Simulation summary

| Crystal | Space group | Case | Functional | Remark | Result |
|---|---|---|---|---|---|
| molybdenum | No. 229 | ordered substitutional alloy with Zn occupying 1/16 of the Mo sites, charge-neutral Mo15Zn cell with Pm-3m symmetry, uniaxial tensile loading along [100], all other stress components relaxed to zero | r²SCAN | - | volume change at 15% tensile strain 4.7 % |
| Cu | Fm-3m | ordered alloy with Ni on 1 of 16 Cu sites, neutral Cu15Ni cell of symmetry Im-3m, in tension along [110], other stresses relaxed | r²SCAN | - | volume change at 1% tensile strain 0.3 %; volume change at 2.5% tensile strain 0.7 %; volume change at 5% tensile strain 1.3 %; volume change at 6.2% tensile strain 1.5 %; volume change at 7.5% tensile strain 1.6 %; volume change at 8.8% tensile strain 1.6 % |
| scandium trialuminide | No. 221 | L12 structure, tension along [111] at a constant pressure of 4 GPa, other stresses relaxed, stress and strain taken relative to the hydrostatic state | r²SCAN | past the first instability in r2SCAN | volume change at 32.5% tensile strain 27.1 % |